Computed values

fifth intermediate in the aqueous oxidation of the Ge-Ge bond of GeF3-GeH3 (a cluster model of germanium) by HO2⁻, 3 further explicit waters, etchant at 1 mol/L, multistep oxidation; at this point: adduct by ωB97M-V/SMD//B3LYP-D4 => Ge–Ge(leaving group) Wiberg bond index 0.89, central Ge atomic charge (IAO) 1.45 e, IAO partial charge of the leaving germanium atom 0.31 e, new-bond Ge–O Wiberg index 0.33